First-principles data

ZB indium phosphide, molybdenum interstitial defect by r2SCAN+rVV10 → Bader charge of the Mo atom (defect charge +3) 0.85 e, Bader charge of the Mo atom (defect charge +2) 0.73 e, Bader charge of the Mo atom (defect charge +1) 0.58 e
hexagonal indium nitride, molybdenum substituting for indium by r²SCAN → Bader charge of the Mo atom (defect charge +3) 2.27 e
Mo(110) with an adatom, added Mo atom (originally bonded to 4 Mo) carrying 2 HCOO, 1.75 nm² cell by r2SCAN+rVV10 (remark: a state may be metastable) → Bader charge of the Mo atom 0.67 e, total Bader charge of the ligands -2.77 e, outward displacement of the Mo atom 0.03 Å, length of the Mo atom's shortest bond to the surface 2.35 Å, number of the Mo atom's remaining bonds to the surface 4
cubic GaAl3P4 (space group P-43m, No. 215), molybdenum substituting for aluminum, an ordered alloy by r²SCAN → Bader charge of the Mo atom (defect charge +1) 1.09 e, Bader charge of the Mo atom (defect charge -1) 0.80 e
tetragonal hafnium silicate (space group I41/amd, No. 141), molybdenum substituting for hafnium by r²SCAN → Bader charge of the Mo atom (defect charge +2) 2.91 e, Bader charge of the Mo atom (defect charge +1) 2.69 e, Bader charge of the Mo atom (defect charge 0) 2.41 e, Bader charge of the Mo atom (defect charge -1) 2.02 e, Bader charge of the Mo atom (defect charge -4) 0.95 e
cubic boron nitride (space group F-43m, No. 216), molybdenum interstitial defect by r²SCAN → Bader charge of the Mo atom (defect charge +3) 1.65 e, Bader charge of the Mo atom (defect charge +2) 1.18 e, Bader charge of the Mo atom (defect charge +1) 0.99 e, Bader charge of the Mo atom (defect charge 0) 0.72 e, Bader charge of the Mo atom (defect charge -2) 0.79 e
2H-WSe2 (space group P63/mmc), Mo on W's site by r2SCAN+rVV10 → Bader charge of the Mo atom (defect charge 0) 1.06 e
cubic In4AsP3 (space group P-43m, No. 215), molybdenum interstitial defect, an ordered alloy by r2SCAN+rVV10 → Bader charge of the Mo atom (defect charge +4) 0.93 e, Bader charge of the Mo atom (defect charge +3) 0.99 e, Bader charge of the Mo atom (defect charge +2) 0.77 e, Bader charge of the Mo atom (defect charge +1) 0.57 e, Bader charge of the Mo atom (defect charge 0) 0.47 e